{"compound": "MgZn₅O₆", "space_group": "P3m1", "system": "+1% biaxial strain in the (0001) plane", "method": "DFT (PBE)", "unit cell dimension a [Å]": 3.324, "c lattice constant [Å]": 15.67, "D_calc [g/cm³]": 4.952, "mean nearest-neighbor separation [Å]": 2.008, "shortest bond length from O to its first coordination sphere [Å]": 1.996, "d_max from O to its first coordination shell [Å]": 2.022}
{"compound": "WSSe", "space_group": "P3̄m1", "system": "+3% biaxial strain in the (0001) plane", "method": "PBE+D3(BJ)", "strain energy Es [meV atom⁻¹]": 25.77, "mean in-plane stress (negative in compression) [GPa]": 7.130}
{"compound": "Hf₄PtS₈TeSe", "system": "sheet", "method": "DFT (r2SCAN)", "remark": "doubtful: the k-points may have missed a band edge, or a crossing of bands", "EA [eV]": 4.99}
{"compound": "CdMgTe₂", "space_group": "P3m1", "system": "+0.8% biaxial strain in the (0001) plane", "method": "GLLB-SC", "electron effective mass [mₑ]": 0.14}
{"compound": "Ti₂TaNbW₄", "space_group": "P2/m", "system": "+1.5% uniaxial strain along [100], other dimensions held", "method": "DFT (PBE)", "theoretical Eg [eV]": 0.00}
{"compound": "Zr₄O₇S", "space_group": "Pmm2", "method": "MACE-MPA-0 (machine-learned potential)", "cell volume per atom [Å3/atom]": 13.4}
{"compound": "W₃MoO₁₂", "space_group": "P4/mmm", "system": "-2.4% biaxial strain in the (110) plane", "method": "DFT (PBEsol)", "strain energy Es [meV atom⁻¹]": 23.83, "mean in-plane stress (negative in compression) [GPa]": -11.68}
{"compound": "Al₂PSb", "space_group": "P3m1", "system": "-3% uniaxial strain along [11-20]", "method": "PBE+D4", "cell volume per atom [Å3/atom]": 24.0}
{"compound": "Cs₄HFBr₂", "space_group": "Cmmm", "method": "WC", "E_f [eV/atom]": -1.83}
{"compound": "IrNi₃Si₄", "space_group": "R3", "method": "DFT (PBEsol)", "E_f [eV/atom]": -0.55}
{"compound": "Fe₂PCl", "space_group": "P4mm", "method": "rev-vdW-DF2", "remark": "doubtful", "E_f [eV/atom]": -0.14}
{"compound": "Hf₂N₂O", "space_group": "I4/mmm", "method": "SevenNet-l3i5 (machine-learned potential)", "cell volume per atom [Å3/atom]": 17.4}
{"compound": "Lu4Ti3O12", "space_group": "R-3", "method": "DFT (PBE)", "D_calc [g/cm³]": 7.944, "mean nearest-neighbor separation [Å]": 2.007, "unit cell dimension a [Å]": 5.398, "c lattice constant [Å]": 25.73, "average first-shell bond length around the Lu site [Å]": 2.411}
{"compound": "Zr3SiO8", "space_group": "Cmmm", "method": "DFT (r2SCAN)", "remark": "doubtful: it includes the strain energy of another functional's geometry", "E_f [eV/atom]": -3.42}
{"compound": "GeTi₂O₆", "space_group": "C2", "method": "WC", "remark": "doubtful", "electron effective mass [mₑ]": 1.86}
{"compound": "MgAg₃", "space_group": "I4/mmm", "method": "DFT (LDA)", "theoretical Eg [eV]": 0.00}